We ran HSE06-D3//r2SCAN+rVV10 on SOCl2 on (2×1) Si0.5Ge0.5(100) with the dimer dangling bonds saturated by hydrogen, one H per dimer atom (coverage 0.82 per nm², reacted: split into SOCl (on Si) and Cl (on Ge), 1 S-Cl bond opened) (remark: not checked against measurements; one random arrangement of the alloy; other products may be lower) and found that its energy of reactive adsorption from the gas phase, negative for exothermic adsorption is -1.90 eV.
When the reaction IrF6(g) + 3 chd(g) → Ir(s) + 3 C6H6(g) + 6 HF(g) (chd: 1,3-cyclohexadiene) is calculated with r2SCAN+rVV10//rev-vdW-DF2 (remark: this method missed its lab check, putting depositions too far uphill), the reaction energy from total electronic energies is -6.29 eV, the Gibbs free energy of reaction at 200 °C and 1 bar partial pressure of each gas is -9.70 eV, the Gibbs free energy of reaction at 300 °C and 1 bar partial pressure of each gas is -10.36 eV and the Gibbs free energy of reaction at 400 °C and 1 bar partial pressure of each gas is -11.03 eV.
When an O atom (neighbours Ga at 1.93 Å (which has 4 O), Ga at 1.99 Å (5 O), Zn at 2.11 Å (5 O), In at 2.17 Å (3 O); 3.02 Å from the defect) at an O vacancy holding one H (charge 0; as H on metal; the missing O was bonded to 1 In and 3 Zn; nearest metals In at 1.6 Å, Zn at 2.2 Å, Zn at 2.3 Å, Zn at 3.0 Å and In at 3.2 Å) in amorphous InGaZnO4 is calculated with r2SCAN meta-GGA (remark: a learned potential made the glass; it may ionize in a larger cell; this form is never the stable one in HSE06), the s-orbital spin population in the atom's PAW sphere is 0.005 electrons and the n_p↑ − n_p↓ within the atomic PAW sphere is 0.039 electrons.
When an isolated 0.44 nm thick (110) slab of cubic Au (Fm-3m) (number of atomic layers N = 3) is calculated with RPBE on rescaled r2SCAN geometries (remark: not checked against measurements), the per-atom excess energy E_exc vs. bulk (0 K) is 0.373 eV per atom and the excess energy normalized by the nominal surface area at 0 K is 0.72 J/m2.
We ran TASK on near-interfacial oxygen vacancy in the Al2O3/GaN(0001) system (3.2 Å inside the a-Al2O3 layer, measured from interface 2 with the N-face (000-1) of GaN, site bonded to 3 Al atoms) (remark: one site in one model; the glass itself may hold the carrier; the same calculation in HSE06 missed its lab check) and found that its defect transition level (+1/0) above E_V of GaN is 2.94 eV.
We ran ωB97X-D3(BJ) on the gas-phase oxidative addition Ru(chd)(CO)2 + H2 → RuH2(chd)(CO)2 (chd: 1,3-cyclohexadiene) and found that its Hirshfeld partial charge on the Ru atom of the first reactant is 0.30 e, its H–H distance of the second reactant's reacting bond is 0.76 Å and its MBO of the reacting H–H bond in reactant 2 is 1.00.
We ran HSE06-D3(BJ)//r2SCAN+rVV10 on the ligand transfer O* + NbF5 → O-NbF4* + F*, which hands F to a top Al atom (originally bonded to 3 O) on bare alpha-Al2O3(0001) (1.37 nm^2 surface supercell) (remark: not checked against measurements; a higher saddle may lie on the way) and found that its activation energy E_a, referenced to the adsorbed state is 0.10 eV, its transition-state energy relative to the separated reactants is -4.24 eV, its reverse barrier is 0.16 eV and its highest overall barrier between any state and a later state on the energy profile is 0.10 eV.
When the gas-phase dissociation SiEtF → SiF + C2H5 is calculated with r2SCAN-D4//ωB97X-D3(BJ) (remark: not checked against measurements), the ΔE_diss(0 K) is 2.77 eV.
When the aqueous conversion of [Y(C2H3O2)(H2O)6]²⁺ (dodecahedral, singlet, ligand bound by 2 carboxyl O) to [Y(C2H3O2)(H2O)7]²⁺ (dodecahedral, singlet, ligand bound by 1 carboxyl O) (balanced by liquid water; ligand, in any protonation state: acetate) is calculated with ωB97M-V/SMD//B3LYP-D4 with 12 explicit outer waters and a learned potential's vibrations (remark: not checked against measurements; unsure by about 10 kJ/mol), the change in standard Gibbs free energy at 25 °C is 10.0 kJ/mol.
We ran DD-PBE0 + transition-state theory with r2SCAN prefactors on amorphous indium zinc oxide (In:Zn = 1:3 in atomic ratio) with interstitial hydrogen (mean across samples) (remark: a learned potential made the glass; the activation energy is too high, to judge by measurements) and found that its E_a from an Arrhenius fit of the defect diffusivity over 100–400 °C, charge state +1 is 1.33 eV.
When an In atom (bonded to 6 O; 2.70 Å from the defect) at interstitial H (charge -1; as a hydroxyl; nearest metals Ga at 2.4 Å, Ga at 2.5 Å, In at 2.7 Å, In at 2.7 Å and Ga at 2.7 Å) in amorphous indium gallium oxide with an atomic In:Ga ratio of 1:1 is calculated with r2SCAN meta-GGA (remark: such values missed their lab check, which had only other elements; a learned potential made the glass; metals trap two of the electrons, and in HSE06 such forms are almost never as stable as charge +1; includes a lasting rearrangement of the glass), the ¹¹⁵In C_Q is -364 MHz and the EFG asymmetry parameter η is 0.49.
When randomly distributed N vacancies in cubic HfN (Fm-3m) (5.8 defects per 100 lattice sites, i.e. 12% of the N sublattice) is calculated with LDA on PBEsol geometries, the density of states at the Fermi level is 0.32 states/(eV atom).
When the gas-phase dissociative electron attachment e⁻ + α-terpinene → C9H13 (SMILES C[CH]C1=CC=C(C)CC1) + CH3⁻ (parent molecule: 1-isopropyl-4-methyl-1,3-cyclohexadiene) is calculated with B2GP-PLYP-D3(BJ)//ωB97X-D3(BJ) (remark: not checked against measurements; spin-contaminated), the 0 K thermochemical limit for the reaction is 2.88 eV.
We ran GGA-PBEsol on AlN (wurtzite), Lu content 16.7% of cation sites ((0001) film, ε_xx = ε_yy = +2%, single SQS cell (Al40Lu8N48)) (remark: not checked against measurements) and found that its unit-cell dimension a is 3.278 Å and its lattice parameter c is 4.953 Å.
We ran PBEsol ΔSCF on r2SCAN+rVV10 geometries on an S atom (in F4S, which has no bond to the surface; bonded to 4 F) of reacted SF6 (split into F4S (with no bond to the surface) and 2 × F (on Si)) on silicon (100) surface (2×1) whose dimers each carry one hydrogen atom and one OH group, with all the groups on the same side of the row (adsorbed at a surface density of 0.85 × 10¹⁴ per cm²) (remark: its lab check passed, but had no case like this; other products may be lower; less sure, as electrons probably drifted into a level that the hole pulls down; a charge-transfer final state, so the main line may lie higher) and found that its S 2p3/2 XPS peak position on a binding-energy scale zeroed at the adsorbate-free surface's vacuum level and calibrated with one measured line is 173.32 eV.
We ran rev-vdW-DF2 on C adlayer on the Si-terminated Mo3Si(110) surface (cell cross-section 1.35 nm^2) (remark: not checked against measurements; lies above a mixture of thinner and denser layers in rev-vdW-DF2) and found that its mean energy of formation per adsorbate from CH4(g) and H2(g) at 3.0 per nm² is 2.42 eV.